First-principles data

formula & symmetry & functional & remark & total energy with respect to the I212121-ordered phase [meV atom⁻¹] \\
\hline
Ge1 S1 Se1 & #7 & TPSS & doubtful: it includes the strain energy of another functional's geometry & 0.025 \\
SnSSe & Cc & PBE+D3 & doubtful: it relaxed to a cell whose proportions differ from the given one's by over 8% & -1.740 \\